DFT results

| Compound | Space group | System | Method | Remark | Result | experimental value |
|---|---|---|---|---|---|---|
| Ni25RhPt5AuGe30BAs | Pm | (011) surface, slab: large | RPBE | - | adsorption energy of H2O calculated with the RPBE functional -0.05 eV; adsorption energy of NH3 calculated with the RPBE functional -0.78 eV; E_ads(H2O) − E_ads(NH3) (RPBE) 0.73 eV | - |
| Co3Si | Cmmm | (010) surface, slab: large | r2SCAN | - | Ead of N using r²SCAN -0.92 eV; Ead of O using r²SCAN -0.29 eV; E_ads(N) − E_ads(O) (r2SCAN) -0.64 eV | - |
| CdAl3SiN5 | P21 | - | HSE06 | - | cell volume per atom 10.9 Å^3/atom | - |
| Li6MgTe4 | P42/nmc | - | r2SCAN | - | conduction-band density of states effective mass 0.74 mₑ; hole DOS mass 2.74 mₑ; average hole effective mass (r2SCAN) 1.00 mₑ; minimum energy separation to the next conduction band for states near the CBM 0.00 eV; minimum directional electron effective mass 0.37 mₑ; electron effective mass in the heaviest direction 0.40 mₑ | - |
| KHTe2O6F2 | P1 | - | r2SCAN+rVV10 | - | net magnetic moment μ 0.00 μB per atom | - |
| Li4Zn2GaSbS8 | C2 | - | r2SCAN | - | high-frequency dielectric constant ε∞ (r2SCAN) 4.88 | - |
| Ti4C3Sb(0001) surface | P63/mmc | - | r2SCAN | - | workfunction 5.21 eV | - |
| CoTi4(PO4)6 | R-3 | - | r2SCAN+U | the magnetic order is undecided | maximum on-site magnetic moment 2.69 μ_B; net magnetization 0.08 T; energy of the lowest non-ferromagnetic order relative to the ferromagnetic state 0.0 meV per magnetic atom | - |
| BiScTe3 | R3m | neutral vacant Te site (Va_{Te}) | r2SCAN+rVV10 | - | change in net magnetic moment per vacancy 0.00 μ_B | - |
| rhombohedral perovskite RbGeI3 | - | - | r2SCAN+rVV10 | - | net magnetic moment μ 0.00 μB per atom | - |
| LaNiC2(100) surface | Amm2 | NSP calculation | r2SCAN | - | specific surface energy 1.55 J m⁻² | - |
| ZrGa2Al | P-3m1 | - | r2SCAN | - | rigidity modulus 45 GPa; elastic modulus 119 GPa | - |
| pyrite-type OsO2(100) surface | - | slab: large | the study of adsorption in BEEF-vdW (on RPBE's structures) | - | BEEF-vdW ensemble uncertainty in the H adsorption energy 0.07 eV; BEEF-vdW ensemble uncertainty in the S adsorption energy 0.16 eV; BEEF-vdW ensemble standard deviation of E_ads(H) − E_ads(S) 0.13 eV | - |
| Ca3MgCdO5 | Cm | - | HSE06 | - | calculated band gap Eg 4.04 eV | - |
| Cs2ZrO3 | Cmcm | - | r2SCAN+rVV10 | - | net magnetic moment μ 0.00 μB per atom | - |
| Ba4ZrAs4 | P42/nmc | - | r2SCAN+rVV10 | - | B0 40 GPa | - |
| GaTiV2N2 | P63/mmc | compare: mixture | LDA against the same mixture relaxed again | - | ΔE_LDA vs. competing-phase mixture -21 meV per atom | - |
| CaCdBe2F8 | I-4m2 | - | HSE06 | - | calculated minimum direct band gap 8.42 eV | - |
| La3Ga3Mo2O12 | Ia-3d | - | r2SCAN | - | cell volume per atom 13.3 Å^3/atom | - |
| SrMg2P2 | P-3m1 | - | r2SCAN | - | B0 58 GPa | - |
| PbHf3N2 | P63/mmc | - | r2SCAN | - | net magnetic moment μ 0.00 μB per atom | - |
| Y6NiCuGe4 | P2/c | - | r2SCAN | - | rigidity modulus 45 GPa; elastic modulus 114 GPa | - |
| GdHfTaO6 | P21/c | - | r2SCAN | - | cell volume per atom 12.7 Å^3/atom | - |
| AgCd2BS4 | I-42m | S vacancy | the study of a defect in DD-RSH-CAM (with r2SCAN's lattice and size correction) | - | donor ionisation energy EC − ED calculated with DD-RSH-CAM 1.64 eV; DD-RSH-CAM energy separation between the deepest anion vacancy level and the nearer band edge 1.09 eV | - |
| LiMnPd14S16(10-1) surface | Cm | - | r2SCAN | - | specific surface energy 0.88 J m⁻² | - |
| ordered CdSiSb0.5As1.5 | C2 | - | HSE06 | - | calculated minimum direct band gap 1.12 eV; calculated energy gap including spin-orbit interaction 1.05 eV | - |
| chalcopyrite AgAlSe2 | I-42d | - | r2SCAN | - | ρ_calc 4.95 g/cc; E_compound − E_competing phases -50 meV per atom; atomisation energy per atom 3.62 eV per atom | density = 5.07 g/cm³ (chalcopyrite, X-ray) |
| NiAs-type MgPo | P63/mmc | - | r2SCAN+rVV10 | - | net magnetic moment μ 0.00 μB per atom | - |
| TlGaF6 | R-3 | - | r2SCAN+rVV10 | - | hole effective mass in the lightest direction 3.81 mₑ; highest hole effective mass in any crystal direction 4.70 mₑ; absolute VBM offset between spin channels 0.00 eV; energy separation between the highest and second-highest valence bands at the VBM k-point 0.10 eV | - |
| ZrSi | I41/amd | (112) surface | r2SCAN | - | specific surface energy 1.58 J m⁻² | - |
| Al3BC3 | P-3c1 | - | r2SCAN | - | formation energy per atom -0.23 eV per atom | - |
| Ba2MgH6 | P-3m1 | Cs substitutional on Ba (Cs_{Ba}) | the study of a defect (r2SCAN+rVV10, against HSE06's band edges) | - | dopant formation energy at mid-gap 1.57 eV | - |